crystal  space group  system  method  result
orthorhombic AlInSc2N4  Pmmm  neutral In antisite on the Sc site, supercell of 32 atoms  r2SCANh  calculated largest energy gap near the Fermi level 2.373 eV; calculated ε(lowest unoccupied) − ε(highest occupied) 2.373 eV
rhombohedral Al3In2Sc2N7  R3m  -  vdW-DF-cx  calculated largest energy gap near the Fermi level 0.885 eV; calculated ε(lowest unoccupied) − ε(highest occupied) 0.885 eV
GaAl5As6  P3m1  In substituting for Al (site 4 of 5), 1 in 15  B3LYP  calculated largest energy gap near the Fermi level 2.225 eV; calculated ε(lowest unoccupied) − ε(highest occupied) 2.225 eV
rhombohedral Al2PAs  R3m  -  HSEsol  calculated largest energy gap near the Fermi level 1.966 eV; calculated ε(lowest unoccupied) − ε(highest occupied) 1.966 eV
WMo3S8  Pmm2  neutral S vacancy (site 1 of 4), 24-atom cell  HSE06@PBE  calculated largest energy gap near the Fermi level 0.877 eV; calculated ε(lowest unoccupied) − ε(highest occupied) 0.877 eV
Li2HgI4  P-42m  neutral Hg vacancy, 28-atom cell  HSE06@PBE  calculated largest energy gap near the Fermi level 1.699 eV; calculated ε(lowest unoccupied) − ε(highest occupied) 1.470 eV; total magnetization of the cell 2 Bohr magnetons; maximum local spin moment 0.244 Bohr magnetons
Cd3S2Se  P3m1  -  HSE  calculated largest energy gap near the Fermi level 1.627 eV; calculated ε(lowest unoccupied) − ε(highest occupied) 1.627 eV
trigonal SnHfS2Se2  P3m1  Te dopant on a Se site (next to 3 Sn), 1 out of 8  HSE06@PBE  calculated largest energy gap near the Fermi level 0.974 eV; calculated ε(lowest unoccupied) − ε(highest occupied) 0.974 eV